Within r²SCAN, Ag4Si [Cmmm, no. 65] (keeping the Pd4Si lattice) is found to have a mean NN distance of 2.442 Å and an average nearest-neighbor distance at the 2-coordinate Ag site of 2.446 Å.
Within PET-OMat-S (machine-learned potential), WAg2Ni [Pmmm, no. 47] is found to have an average volume per atom of 15 Å^3/atom.
Within PET-OMAD-S (machine-learned potential), ScTiZn [P4/nmm, no. 129] is found to have an average volume per atom of 18 Å^3/atom.
Within HSE06, HfScInAl [I4/mmm, no. 139] is found to have an average volume per atom of 20 Å^3/atom.
Within CHGNet 0.3.0 (machine-learned potential), SrFeF6 [R-3, no. 148] is found to have a single-crystal elastic constant C11 of 24.43 GPa, a single-crystal elastic constant C12 of 16.22 GPa, a single-crystal elastic constant C13 of 15.16 GPa, a single-crystal elastic constant C33 of 35.93 GPa and a single-crystal elastic constant C44 of 12.94 GPa.
Within PBEsol, BaScGeF [P4/nmm, no. 129] is found to have an enthalpy of formation of -1.9 eV atom⁻¹.
Within r²SCAN, Sc4TiVNi6 [C2/m, no. 12] (P = 15 GPa) is found to have a length of lattice vector a of 8.219 Å, a lattice parameter b of 5.913 Å, a unit cell dimension c of 6.922 Å, a density of 6.521 g/cm^3, a mean NN distance of 2.434 Å and a minimum first-shell coordination distance d_min of Ti of 2.381 Å.
AgB [P-3m1, no. 164] was studied in TM, where its enthalpy of formation equals 0.5 eV atom⁻¹.
ordered Ba0.25Sr0.25Ca0.5NiSi [I4mm, no. 107] was studied in HSE06, where its enthalpy of formation equals -0.5 eV atom⁻¹.
KAgZn3O4 [Cm, no. 8] was studied in r2SCAN+rVV10, where its average volume per atom equals 13 Å^3/atom.
Within optB88-vdW, TaPd [P4/nmm, no. 129] (remark: without LO-TO splitting) is found to have a highest Γ-point phonon frequency of 189 cm-1.
Within r²SCAN, ordered Zr0.5Hf0.5NbN2 [P3m1, no. 156] is found to have a theoretical band-gap energy of 0.0 eV.